r²SCAN predicts that GaAlCu2S4 [P-3m1, No. 164] has a calculated band gap of 1.15 eV. GGA-PBEsol predicts that CoPdO2 delafossite (uniaxial ε_[1-100] = -4.5%, ε⊥ = 0) (remark: doubtful) has a near-Fermi-level density of states (DOS, window half-width ≈ 0.2 eV) of 0.151 states/eV per atom. MACE-MPA-0 (machine-learned potential) predicts that Ti3Ba4O10 [Cmce, No. 64] has an atomic volume of 14.3 Å³ per atom. HSE06+D3(BJ) gives TiScO3 [R-3c, No. 167] a net magnetization of 0.20 μB per atom. GGA-PBE gives NaAuF4 [I4/mcm] (+2% biaxial strain in the (110) plane, other dimensions held) (remark: doubtful) a reciprocal of the direction-averaged inverse hole effective mass of 2.607 m₀. optB88-vdW gives antiperovskite La3InN [Pm-3m] (-1% biaxial strain in the (001) plane) a lowest optical-branch frequency at the BZ center (negative for an imaginary mode) of 77.58 1/cm. PET-MAD-S 1.6 (machine-learned potential) predicts that PbSnSSe [R3m, No. 160] has an E_f of -0.55 eV atom⁻¹. rev-vdW-DF2 predicts that WTaSe4 [P-6m2, No. 187] has an a of 3.372 Å, a unit-cell parameter c of 12.97 Å, a crystal density of 8.851 g/cm³ and a ⟨dNN⟩ of 2.568 Å. In the lab, W0.50Ta0.50Se2 (alloy, CdCl2 type, R-3m) shows a density of 8.999 g/cm³ (powder, X-ray density). PET-OMat-S (machine-learned potential) gives Cu2GePAs [P4mm] a lowest optical-branch frequency at the BZ center (negative for an imaginary mode) of 54.38 1/cm. LDA predicts that BiKTe2 [R-3m, No. 166] (remark: doubtful) has a reciprocal of the direction-averaged inverse hole effective mass of 0.966 m₀. GGA-PBE gives MoNb [Pm-3m, No. 221] (remark: without LO-TO splitting) a maximum zone-center phonon frequency (no LO-TO splitting) of 248 1/cm. optB88-vdW predicts that PdTiSi2 [P2_1/m, No. 11] (at p = 6 GPa) has an atomic volume of 14.8 Å³ per atom.